Ba₂Gd₂O₅ (space group P4mm) | r2SCAN | spontaneous polarization: 30.6 μC/cm² | ferroelectric switching barrier (upper bound): 11.9 meV atom⁻¹ | upper bound on the polar well depth: 11.9 meV atom⁻¹ | upper limit of the intrinsic coercive field: 5.1 MV/cm | E_nonpolar − E_polar: 11.9 meV atom⁻¹
Cs₄BaP₆O₁₈ (space group P31c) | r2SCAN | spontaneous polarization: 1.1 μC/cm² | ferroelectric switching barrier (upper bound): 8.1 meV atom⁻¹ | upper bound on the polar well depth: 8.1 meV atom⁻¹ | upper limit of the intrinsic coercive field: 111 MV/cm | E_nonpolar − E_polar: 8.1 meV atom⁻¹
γ-manganous sulfide (space group P6₃mc) | r2SCAN | spontaneous polarization: 59.5 μC/cm² | ferroelectric switching barrier (upper bound): 67.4 meV atom⁻¹ | upper bound on the polar well depth: 67.4 meV atom⁻¹ | upper limit of the intrinsic coercive field: 27.0 MV/cm | E_nonpolar − E_polar: 67.4 meV atom⁻¹
wurtzite-derived Mg₂SbN₃ | r2SCAN | spontaneous polarization: 105 μC/cm² | ferroelectric switching barrier (upper bound): 57.7 meV atom⁻¹ | upper bound on the polar well depth: 48.4 meV atom⁻¹ | upper limit of the intrinsic coercive field: 21.3 MV/cm | E_nonpolar − E_polar: 48.4 meV atom⁻¹
Ca₂CoWO₆ (space group R3) | r2SCAN+U | spontaneous polarization: 28.4 μC/cm² | ferroelectric switching barrier (upper bound): 1.0 meV atom⁻¹
Mn₂(PO₄)Cl (space group Pna2₁) | r2SCAN+U | spontaneous polarization: 32.0 μC/cm² | ferroelectric switching barrier (upper bound): 74.3 meV atom⁻¹ | upper bound on the polar well depth: 55.8 meV atom⁻¹ | upper limit of the intrinsic coercive field: 90.1 MV/cm | E_nonpolar − E_polar: 55.8 meV atom⁻¹
strontium gallate (space group P2₁) | r2SCAN | spontaneous polarization: 3.2 μC/cm² | ferroelectric switching barrier (upper bound): 20.3 meV atom⁻¹ | upper bound on the polar well depth: 10.6 meV atom⁻¹ | upper limit of the intrinsic coercive field: 194 MV/cm | E_nonpolar − E_polar: 10.6 meV atom⁻¹
Na₂PtS₂ (space group Cmc2₁) | r2SCAN | spontaneous polarization: 7.9 μC/cm² | ferroelectric switching barrier (upper bound): 5.2 meV atom⁻¹ | upper bound on the polar well depth: 5.2 meV atom⁻¹ | upper limit of the intrinsic coercive field: 8.3 MV/cm | E_nonpolar − E_polar: 5.2 meV atom⁻¹
bismuth tungsten oxide (space group Aea2) | r2SCAN | spontaneous polarization: 73.3 μC/cm² | ferroelectric switching barrier (upper bound): 28.7 meV atom⁻¹ | upper bound on the polar well depth: 28.7 meV atom⁻¹ | upper limit of the intrinsic coercive field: 7.0 MV/cm | E_nonpolar − E_polar: 28.7 meV atom⁻¹; vs lab value: Bi2WO6 (Pca21): spontaneous polarisation 42 μC/cm²
perovskite-type rubidium niobate (space group Amm2) | r2SCAN | spontaneous polarization: 59.3 μC/cm² | ferroelectric switching barrier (upper bound): 23.7 meV atom⁻¹ | upper bound on the polar well depth: 23.7 meV atom⁻¹ | upper limit of the intrinsic coercive field: 7.2 MV/cm | E_nonpolar − E_polar: 23.7 meV atom⁻¹
SrBi₂HfO₆ (space group R3) | r2SCAN | spontaneous polarization: 106 μC/cm² | ferroelectric switching barrier (upper bound): 179 meV atom⁻¹ | upper bound on the polar well depth: 12.0 meV atom⁻¹ | upper limit of the intrinsic coercive field: 65.5 MV/cm | E_nonpolar − E_polar: 12.0 meV atom⁻¹
FeGa₂(PO₄)₃ (space group C2) | r2SCAN+U | spontaneous polarization: 0.7 μC/cm² | ferroelectric switching barrier (upper bound): 40.1 meV atom⁻¹ | upper bound on the polar well depth: 40.1 meV atom⁻¹ | E_nonpolar − E_polar: 40.1 meV atom⁻¹
LaSiBO5 (space group P3121) | r2SCAN | spontaneous polarization: 0.0 μC/cm²
YTa₃O₉ (space group P1) | r2SCAN | spontaneous polarization: 25.5 μC/cm² | ferroelectric switching barrier (upper bound): 5.3 meV atom⁻¹ | upper bound on the polar well depth: 3.6 meV atom⁻¹ | upper limit of the intrinsic coercive field: 8.3 MV/cm | E_nonpolar − E_polar: 3.6 meV atom⁻¹
LiBeSb (space group P63mc) | r2SCAN | spontaneous polarization: 55.9 μC/cm² | ferroelectric switching barrier (upper bound): 63.1 meV atom⁻¹ | upper bound on the polar well depth: 61.2 meV atom⁻¹ | upper limit of the intrinsic coercive field: 25.0 MV/cm | E_nonpolar − E_polar: 61.2 meV atom⁻¹
Bi₂FeGaO₆ (space group P1) | r2SCAN+U | spontaneous polarization: 153 μC/cm² | ferroelectric switching barrier (upper bound): 112 meV atom⁻¹ | upper bound on the polar well depth: 112 meV atom⁻¹ | upper limit of the intrinsic coercive field: 24.7 MV/cm | E_nonpolar − E_polar: 112 meV atom⁻¹